DFT results

r²SCAN+rVV10 with HSE06 band edges run on film of NaCl (100) (Fm-3m) on TiO2 (100) (P42/mnm) finished: band offset VBM(NaCl) − VBM(TiO2) = -0.165 eV, band offset CBM(NaCl) − CBM(TiO2) = 3.15 eV
r²SCAN+rVV10 with HSE06 band edges run on P-3m1 MgBr2(0001) on Pnma YCuS2(100), fit 2 finished: band offset VBM(MgBr2) − VBM(YCuS2) = -1.69 eV, band offset CBM(MgBr2) − CBM(YCuS2) = 1.12 eV
r²SCAN+rVV10 with HSE06 band edges run on F-43m GaSb(110) on Pnma SrCaSi(100) finished: band offset VBM(GaSb) − VBM(SrCaSi) = 0.486 eV, band offset CBM(GaSb) − CBM(SrCaSi) = 0.259 eV
r²SCAN+rVV10 with HSE06 band edges run on film of KCl (100) (Fm-3m) on HfZrO4 (110) (P-1) [baddeleyite (110)] finished: band offset VBM(KCl) − VBM(HfZrO4) = -1.25 eV, band offset CBM(KCl) − CBM(HfZrO4) = -0.0227 eV
r²SCAN+rVV10 with HSE06 band edges run on film of LiBr (100) (Fm-3m) on CaGa4O7 (110) (C2/c) finished: band offset VBM(LiBr) − VBM(CaGa4O7) = 0.776 eV, band offset CBM(LiBr) − CBM(CaGa4O7) = 2.42 eV
r²SCAN+rVV10 with HSE06 band edges run on film of HfSiO4 (110) (I41/amd) on MgO (100) (Fm-3m) finished: band offset VBM(HfSiO4) − VBM(MgO) = -1.86 eV, band offset CBM(HfSiO4) − CBM(MgO) = -1.26 eV
r²SCAN+rVV10 with HSE06 band edges run on film of Zn3Mo2O9 (10-2) (P21/m) on ZnP2 (001) (P43212) finished: band offset VBM(Zn3Mo2O9) − VBM(ZnP2) = -2.29 eV, band offset CBM(Zn3Mo2O9) − CBM(ZnP2) = -0.00795 eV
r²SCAN+rVV10 with HSE06 band edges run on film of ZrS2 (0001) (P-3m1) on InVO4 (010) (Cmcm) finished: band offset VBM(ZrS2) − VBM(InVO4) = 2.86 eV, band offset CBM(ZrS2) − CBM(InVO4) = -0.114 eV
r²SCAN+rVV10 with HSE06 band edges run on film of La2O2S (0001) (P-3m1) on MnPS3 (001) (C2/m) finished: band offset VBM(La2O2S) − VBM(MnPS3) = 1.01 eV, band offset CBM(La2O2S) − CBM(MnPS3) = 2.11 eV
r²SCAN+rVV10 with HSE06 band edges run on film of AlO2H (100) (Pnma) on GaO2H (100) (Pnma) finished: band offset VBM(AlO2H) − VBM(GaO2H) = 0.378 eV, band offset CBM(AlO2H) − CBM(GaO2H) = 2.70 eV
r²SCAN+rVV10 with HSE06 band edges run on film of ZnGeP2 (110) (I-42d) on Si3Ge (112) (P-4m2) [diamond structure (110)] finished: band offset VBM(ZnGeP2) − VBM(Si3Ge) = -0.500 eV, band offset CBM(ZnGeP2) − CBM(Si3Ge) = 0.543 eV
r²SCAN+rVV10 with HSE06 band edges run on film of SrS (100) (Fm-3m) on AuI (001) (P42/ncm) finished: band offset VBM(SrS) − VBM(AuI) = -0.113 eV, band offset CBM(SrS) − CBM(AuI) = 1.20 eV
r²SCAN+rVV10 with HSE06 band edges run on P42/mnm MgF2(101) on Pbam Ca2SnO4(010) finished: band offset VBM(MgF2) − VBM(Ca2SnO4) = -3.39 eV, band offset CBM(MgF2) − CBM(Ca2SnO4) = 1.76 eV
r²SCAN+rVV10 with HSE06 band edges run on Fm-3m NaF(100) on Fm-3m CdO(100), fit 2 finished: band offset VBM(NaF) − VBM(CdO) = -3.16 eV, band offset CBM(NaF) − CBM(CdO) = 4.80 eV
r²SCAN+rVV10 with HSE06 band edges run on film of MgS (100) (Fm-3m) on Ca2ZnN2 (001) (I4/mmm) finished: band offset VBM(MgS) − VBM(Ca2ZnN2) = -0.223 eV, band offset CBM(MgS) − CBM(Ca2ZnN2) = 2.01 eV
r²SCAN+rVV10 with HSE06 band edges run on film of CaPdF6 (11-20) (R-3) on InF3 (11-20) (R-3c), lattice match 2 finished: band offset VBM(CaPdF6) − VBM(InF3) = 0.765 eV, band offset CBM(CaPdF6) − CBM(InF3) = -1.24 eV
r²SCAN+rVV10 with HSE06 band edges run on film of NaMgF3 (001) (Pnma) on YScO3 (100) (Pnma) finished: band offset VBM(NaMgF3) − VBM(YScO3) = -3.67 eV, band offset CBM(NaMgF3) − CBM(YScO3) = -0.365 eV
r²SCAN+rVV10 with HSE06 band edges run on I41/a CaZnF4(001) on Fd-3m La2Sn2O7(100) finished: band offset VBM(CaZnF4) − VBM(La2Sn2O7) = -1.01 eV, band offset CBM(CaZnF4) − CBM(La2Sn2O7) = 2.37 eV
r²SCAN+rVV10 with HSE06 band edges run on Pnma SrZrO3(001) on Amm2 KNbO3(010), fit 3 finished: band offset VBM(SrZrO3) − VBM(KNbO3) = -0.00206 eV, band offset CBM(SrZrO3) − CBM(KNbO3) = 2.01 eV
r²SCAN+rVV10 with HSE06 band edges run on film of CaO (100) (Fm-3m) on Ca2SnO4 (101) (Pbam) finished: band offset VBM(CaO) − VBM(Ca2SnO4) = 1.03 eV, band offset CBM(CaO) − CBM(Ca2SnO4) = 1.87 eV
r²SCAN+rVV10 with HSE06 band edges run on film of CaF2 (110) (Fm-3m) on KCl (110) (Fm-3m) finished: band offset VBM(CaF2) − VBM(KCl) = -2.16 eV, band offset CBM(CaF2) − CBM(KCl) = 0.740 eV
r²SCAN+rVV10 with HSE06 band edges run on film of SrHfO3 (010) (Pnma) on InGaO3 (11-20) (P63/mmc) finished: band offset VBM(SrHfO3) − VBM(InGaO3) = -0.896 eV, band offset CBM(SrHfO3) − CBM(InGaO3) = 1.55 eV
r²SCAN+rVV10 with HSE06 band edges run on film of MoTe2 (0001) (P63/mmc) on TlErS2 (0001) (R-3m) (remark: 4f levels left out) finished: band offset VBM(MoTe2) − VBM(TlErS2) = -0.807 eV, band offset CBM(MoTe2) − CBM(TlErS2) = -1.41 eV
r²SCAN+rVV10 with HSE06 band edges run on film of GaN (0001)A (P63mc) on SrMg2N2 (0001) (P-3m1), lattice match 2 finished: band offset VBM(GaN) − VBM(SrMg2N2) = -0.178 eV, band offset CBM(GaN) − CBM(SrMg2N2) = 0.0760 eV
r²SCAN+rVV10 with HSE06 band edges run on film of ZnO2H2 (010) (P212121) on WS2 (0001) (P63/mmc) finished: band offset VBM(ZnO2H2) − VBM(WS2) = -2.05 eV, band offset CBM(ZnO2H2) − CBM(WS2) = 1.37 eV
r²SCAN+rVV10 with HSE06 band edges run on Fm-3m LiCl(100) on Pnma GeSe(001), fit 2 finished: band offset VBM(LiCl) − VBM(GeSe) = -3.23 eV, band offset CBM(LiCl) − CBM(GeSe) = 3.33 eV
r²SCAN+rVV10 with HSE06 band edges run on film of SrCl2 (111) (Fm-3m) on Ga2O3 (0001) (R-3c) finished: band offset VBM(SrCl2) − VBM(Ga2O3) = 1.19 eV, band offset CBM(SrCl2) − CBM(Ga2O3) = 3.20 eV
r²SCAN+rVV10 with HSE06 band edges run on Fm-3m BaO(100) on Pm-3m PbTiO3(100) finished: band offset VBM(BaO) − VBM(PbTiO3) = -0.407 eV, band offset CBM(BaO) − CBM(PbTiO3) = 0.113 eV
r²SCAN+rVV10 with HSE06 band edges run on P63mc GaN(0001)B on R3m MoS2(0001), fit 2 finished: band offset VBM(GaN) − VBM(MoS2) = 0.312 eV, band offset CBM(GaN) − CBM(MoS2) = 2.10 eV
r²SCAN+rVV10 with HSE06 band edges run on film of InP (100) (F-43m) on CuI (100) (F-43m), lattice match 2 finished: band offset VBM(InP) − VBM(CuI) = -0.680 eV, band offset CBM(InP) − CBM(CuI) = -1.85 eV
r²SCAN+rVV10 with HSE06 band edges run on film of BaF2 (110) (Fm-3m) on HfO2 (110) (Fm-3m) finished: band offset VBM(BaF2) − VBM(HfO2) = -3.84 eV, band offset CBM(BaF2) − CBM(HfO2) = -0.434 eV
r²SCAN+rVV10 with HSE06 band edges run on film of MgCl2 (0001) (P-3m1) on K2HgO2 (110) (I4/mmm) finished: band offset VBM(MgCl2) − VBM(K2HgO2) = -3.93 eV, band offset CBM(MgCl2) − CBM(K2HgO2) = -0.212 eV